Computed values

formula & case & theory & remark & minimum energy thermochemically required for the reaction at 0 K [eV] \\
\hline
gas-phase dissociative ionization e⁻ + CF3CF=CHF → CF3CCHF⁺ (rearranged) + F + 2 e⁻ & parent molecule: (Z)-1,2,3,3,3-pentafluoropropene & B2GP-PLYP-D3(BJ)//ωB97X-D3(BJ) & this method's mean absolute error is over its lab check's limit & 12.86 \\
gas-phase dissociative ionization e⁻ + Mo(iPrCp)H2 → Mo(iPrCp)H + H⁺ + 2 e⁻ & - & PBE0-D3(BJ)//ωB97X-D3(BJ) & not checked against measurements; a ground state's spin is unsure & 16.37 \\
the gas-phase dissociative electron attachment e⁻ + GeClI → GeCl + I⁻ & - & PBE0-D3(BJ)//ωB97X-D3(BJ) & not checked against measurements & -0.14 \\
the gas-phase dissociative ionization e⁻ + YH3 → YH2⁺ + H + 2 e⁻ & - & B2GP-PLYP-D3(BJ)//ωB97X-D3(BJ) & not checked against measurements & 9.16 \\
ReO$_2$⁺ + O + 2e⁻ channel in electron ionization of gaseous ReO$_3$ & - & ωB97M-V//ωB97X-D3(BJ) & not checked against measurements; a ground state's spin is unsure & 15.71 \\
gas-phase ion-pair formation e⁻ + In(EtCp)Me2 → In(EtCp)Me⁺ + CH3⁻ + e⁻ & - & PBE0-D3(BJ)//ωB97X-D3(BJ) & not checked against measurements & 8.20 \\
ion-pair production in the gas phase (e + SnCl$_2$Br → SnCl$_2$⁺ + Br⁻ + e) & - & r2SCAN-D4//ωB97X-D3(BJ) & not checked against measurements & 8.04 \\
dissociative attachment process e + CH$_3$F → H + CH$_2$F⁻ in the gas phase & - & B2GP-PLYP-D3(BJ)//ωB97X-D3(BJ) & not checked against measurements & 4.10 \\
the gas-phase dissociative electron attachment e⁻ + MoCpMe → MoMe⁻ + Cp & - & ωB97M-V//ωB97X-D3(BJ) & not checked against measurements & 2.75 \\
gas-phase dissociative ionization e⁻ + AlCl(NMe2) → Al(NMe2) + Cl⁺ + 2 e⁻ & - & PBE0-D3(BJ)//ωB97X-D3(BJ) & not checked against measurements & 16.40 \\
Al(OH)$_2$⁺ + F + 2e⁻ channel in electron ionization of gaseous AlF(OH)$_2$ & - & CCSD(T)//ωB97X-D3(BJ) & not checked against measurements; a structure keeps a stray imaginary mode & 14.05 \\
gas-phase ion-pair formation e⁻ + MgCl(NHtBu) → Mg(NHtBu)⁺ (rearranged) + Cl⁻ + e⁻ & - & ωB97M-V//ωB97X-D3(BJ) & not checked against measurements & 7.89 \\
ion-pair production in the gas phase (e + HfOF$_2$ → HfOF⁺ + F⁻ + e) & - & ωB97M-V//ωB97X-D3(BJ) & not checked against measurements & 10.80 \\
gas-phase reaction e + HNiPr$_2$ → CH$_3$⁺ + CH$_3$CHNHCH(CH$_3$)$_2$ + 2e & parent molecule: diisopropylamine & r2SCAN-D4//ωB97X-D3(BJ) & - & 13.17 \\
gas-phase dissociative electron attachment e⁻ + MoMeCl → MoMe⁻ + Cl & - & ωB97M-V//ωB97X-D3(BJ) & not checked against measurements & 3.52 \\
the gas-phase dissociative electron attachment e⁻ + C2H3Cl → CHCl⁻ + CH2 & parent molecule: chloroethylene & ωB97M-V//ωB97X-D3(BJ) & not checked against measurements & 5.85 \\
gas-phase dissociative ionization e⁻ + BMe2 → BMe + CH3⁺ + 2 e⁻ & - & CCSD(T)//ωB97X-D3(BJ) & not checked against measurements & 12.85 \\
gas-phase dissociative ionization e⁻ + Ir(EtCp)(C2H4) → Ir(EtCp) + C2H4⁺ + 2 e⁻ & - & r2SCAN-D4//ωB97X-D3(BJ) & not checked against measurements & 13.21 \\
gas-phase dissociative ionization e⁻ + Cu(acac)(NCMe) → Cu(NCMe)⁺ + acac + 2 e⁻ & NCMe: acetonitrile, acac: acetylacetonato & r2SCAN-D4//ωB97X-D3(BJ) & not checked against measurements & 10.13 \\
gas-phase dissociative electron attachment e⁻ + Zr(MeCp)2(OMe) → Zr(MeCp)(OMe)⁻ + MeCp & - & B2GP-PLYP-D3(BJ)//ωB97X-D3(BJ) & not checked against measurements; a ground state's spin is unsure; spin-contaminated & 4.37 \\
the gas-phase dissociative electron attachment e⁻ + pyridazine → C4H3N2⁻ (SMILES [c]1ccnnc1) + H & - & B2GP-PLYP-D3(BJ)//ωB97X-D3(BJ) & not checked against measurements & 2.90 \\
the gas-phase dissociative electron attachment e⁻ + BFBr2 → BBr2 + F⁻ & - & B2GP-PLYP-D3(BJ)//ωB97X-D3(BJ) & not checked against measurements & 3.60 \\
the gas-phase ion-pair formation e⁻ + IrFCl2 → IrCl2⁺ + F⁻ + e⁻ & - & CCSD(T)//ωB97X-D3(BJ) & not checked against measurements & 9.79 \\
gas-phase dissociative ionization e⁻ + Mo(iPrCp)H → Mo(iPrCp) + H⁺ + 2 e⁻ & - & r2SCAN-D4//ωB97X-D3(BJ) & not checked against measurements; a ground state's spin is unsure & 16.64 \\